Simulation summary

We ran r²SCAN on AgAl<sub>2</sub>HgSbTe<sub>3</sub> [Pmm2] and found that its formation energy per atom is -0.3 eV atom⁻¹.
We ran r²SCAN on Ba<sub>2</sub>CO<sub>7</sub>Sc<sub>2</sub> [P-3m1] and found that its formation energy per atom is -3.0 eV atom⁻¹.
When Sc2Cd2O [P-3m1] is calculated with r2SCAN+rVV10, the formation energy per atom is -1.4 eV atom⁻¹.
When Ru4RhPdAg6Zn3Ge2Si [P4mm] is calculated with PBEsol, the formation energy per atom is -0.2 eV atom⁻¹.